ThRh$_2$ (space group P6$_3$/mmc, hexagonal) by r²SCAN -> imaginary part of the interband dielectric function at 0.5 eV 40, imaginary part of the interband dielectric function at 0.75 eV 31, imaginary part of the interband dielectric function at 1 eV 23, imaginary part of the interband dielectric function at 1.25 eV 19, imaginary part of the interband dielectric function at 1.5 eV 26, imaginary part of the interband dielectric function at 2 eV 30